{"formula": "tetragonal ordered Mg₀.₅Zn₀.₅Te", "sg": "P4̄m2, tetragonal", "case": "+0.8% biaxial strain in the (110) plane", "xc": "GGA-PBE", "hole mass (harmonic mean over directions) [m_e]": 0.282, "energy relative to the unstrained cell [meV/atom]": 0.515, "mean in-plane stress, positive in tension [GPa]": 0.354}
{"formula": "orthorhombic Ca₃BeF₈", "sg": "Cmmm, orthorhombic", "xc": "GGA-PBE", "remark": "doubtful", "hole mass (harmonic mean over directions) [m_e]": 5.523}